Within ωB97M-V//ωB97X-D3(BJ), the gas-phase dissociative ionization e⁻ + B(O)H → BH + O⁺ + 2 e⁻ (remark: not checked against measurements; unsure, as CCSD(T) disagrees) is found to have a thermochemical reaction threshold ΔE(0 K) of 23.36 eV.
Within rev-vdW-DF2, adsorbed cyclo-CCCCHCHCH on the (211) surface of iridium (remark: this method missed its lab check) is found to have a formation energy w.r.t. CH4(g) + H2(g) of 6.01 eV.